According to mTASK, Cs2Ag2ThS4 (space group C2/m) has an effective mass of electrons of 0.94 m_e.
At the DFT-HSE06 level, zinc-blende MgSe shows a calculated bandgap energy of 3.65 eV. Experiment gives it a band gap of 4.0 eV (zincblende).
At the DFT-r2SCAN level, IrAsTe (space group P2_13) shows a mass per unit volume of 10.98 g/cc, a ⟨dNN⟩ of 2.551 Å, a unit-cell edge length a of 6.204 Å and an average As-site bond length (4 nearest neighbors) of 2.543 Å. Experiment gives IrAsTe (pyrite type, Pa-3) a density of 11.19 g/cm³ (298 K, X-ray density).
At the DFT-HSE06 level, Mn5Ge (space group P-3m1) shows an E_f of 0.14 eV/atom.